We ran r²SCAN's harmonic phonons on CuZn2AlSe4 (space group No. 121) and found that its band gap shift due to zero-point motion in a fixed cell, with phonons from r2SCAN is -55 meV and its electron–phonon band gap shift at 300 K from r2SCAN phonons, excluding thermal expansion is -104 meV. When defect chalcopyrite ZnGa2Te4 is calculated with r²SCAN's harmonic phonons, the band gap shift due to zero-point motion in a fixed cell, with phonons from r2SCAN is -48 meV and the electron–phonon band gap shift at 300 K from r2SCAN phonons, excluding thermal expansion is -153 meV. We ran r²SCAN's harmonic phonons on SrSi7P10 (space group No. 1) and found that its band gap shift due to zero-point motion in a fixed cell, with phonons from r2SCAN is -95 meV and its electron–phonon band gap shift at 300 K from r2SCAN phonons, excluding thermal expansion is -179 meV.